Simulation summary

compound; symmetry; system; functional; remark; result
Nb2Ru; P-3m1; -; SCAN+rVV10; -; density of states within about 0.2 eV of the Fermi level 0.401 states/eV per atom
WC-type NbN; -; at p = 1.5 GPa; vdW-DF2; -; "density of states within about 0.2 eV of the Fermi level 0.111 states/eV per atom; enthalpy relative to the P63/mmc structure -206.9 meV/atom"
Nb4Al3Mo2; P-3m1; -; MS1; -; density of states within about 0.2 eV of the Fermi level 0.776 states/eV per atom
orthorhombic WMoIrCu; Pmm2, no. 25; at p = 5 GPa; LDA; -; "density of states within about 0.2 eV of the Fermi level 0.673 states/eV per atom; mean Fermi velocity 4.123 10⁵ m/s"
Y2Sc2Ge2N; I4/mmm; -; r2SCAN; -; density of states within about 0.2 eV of the Fermi level 0.789 states/eV per atom
orthorhombic BaCuSO; Pmmm, no. 47; +0.75% axial strain in the [001] direction; AM05; -; "density of states within about 0.2 eV of the Fermi level 0.446 states/eV per atom; mean Fermi velocity 4.138 10⁵ m/s"
tetragonal Sc2ZnSb4; P-4m2, no. 115; -1.6% equibiaxial strain in (001); r2SCAN; doubtful: the k-mesh, or the interpolation on it, may be too coarse; density of states within about 0.2 eV of the Fermi level 0.273 states/eV per atom
hexagonal RbKHgSb; P63mc, no. 186; -; LAK; -; density of states within about 0.2 eV of the Fermi level 0.610 states/eV per atom
trigonal GaBiSe2Te; P3m1, no. 156; -; r2SCAN; -; density of states within about 0.2 eV of the Fermi level 0.055 states/eV per atom
hexagonal YAgSi; P-62m, no. 189; cell parameters taken from LuAgSi; SCAN; -; density of states within about 0.2 eV of the Fermi level 0.140 states/eV per atom
tetragonal PtZn3; I4/mmm, no. 139; -; HSE12; -; "density of states within about 0.2 eV of the Fermi level 0.170 states/eV per atom; mean Fermi velocity 12.37 10⁵ m/s; shear modulus (Hill average) 58.36 GPa; Young's modulus (Hill average) 153.6 GPa; elastic constant C11 182.1 GPa; elastic constant C12 144.7 GPa"
IrFe5; C2/m; -; optB88-vdW; -; density of states within about 0.2 eV of the Fermi level 1.534 states/eV per atom
tetragonal Hf3FeRh2; P4/mmm, no. 123; +1.2% equibiaxial strain in (001); r2SCAN; -; "density of states within about 0.2 eV of the Fermi level 0.646 states/eV per atom; spin polarisation near the Fermi level 21.30 %; largest spin moment on one atom 1.574 μB; mean in-plane stress, positive in tension 1.850 GPa"
tetragonal Zr2VReGe2; P-4m2, no. 115; -; MS-PBEl; -; density of states within about 0.2 eV of the Fermi level 0.712 states/eV per atom
rhombohedral CuInSn2O6; R3, no. 146; -; WC; doubtful: the average over energy may be far from the value at the Fermi level itself, and can even change the other way; density of states within about 0.2 eV of the Fermi level 0.735 states/eV per atom
TaSn2S4Se2; C2/m; -; HSE06; -; density of states within about 0.2 eV of the Fermi level 0.194 states/eV per atom
hexagonal VIrSi; P-62m, no. 189; -; WC; -; "density of states within about 0.2 eV of the Fermi level 0.931 states/eV per atom; spin polarisation near the Fermi level 34.00 %; largest spin moment on one atom 0.951 μB"
tetragonal LaY2Co2B2O3; I4/mmm, no. 139; -0.5% equibiaxial strain in (001); r2SCAN; -; "density of states within about 0.2 eV of the Fermi level 0.284 states/eV per atom; energy relative to the unstrained cell 0.649 meV/atom; mean in-plane stress, positive in tension -1.568 GPa"
rhombohedral AgInSe2; R-3m, no. 166; -; mBEEF; -; "density of states within about 0.2 eV of the Fermi level 0.187 states/eV per atom; mean Fermi velocity 3.221 10⁵ m/s"
HfTiNbSn; P4mm; -; PBEsol+SOC; -; "density of states within about 0.2 eV of the Fermi level 0.717 states/eV per atom; mean Fermi velocity 3.652 10⁵ m/s"
tetragonal Ba2Ag4InSn3; P-4m2, no. 115; -; PBEsol; -; "density of states within about 0.2 eV of the Fermi level 0.471 states/eV per atom; shear modulus (Hill average) 17.57 GPa; Young's modulus (Hill average) 47.85 GPa; elastic constant C11 94.60 GPa; elastic constant C12 24.40 GPa; elastic constant C13 49.27 GPa"
orthorhombic Nb2TiN3; Immm, no. 71; -3% equibiaxial strain in (100); r2SCAN+D3(BJ); -; "density of states within about 0.2 eV of the Fermi level 0.416 states/eV per atom; energy relative to the unstrained cell 36.52 meV/atom; mean in-plane stress, positive in tension -19.83 GPa"
trigonal Ti2VSSe5; P3m1, no. 156; sheared by +4.5% between the [11-20] and [1-100] axes; r2SCAN+D3(BJ); -; "density of states within about 0.2 eV of the Fermi level 0.285 states/eV per atom; spin polarisation near the Fermi level 33.28 %; largest spin moment on one atom 1.381 μB"
Hf5Ga2N3; R-3m; -; SOGGA; -; density of states within about 0.2 eV of the Fermi level 0.320 states/eV per atom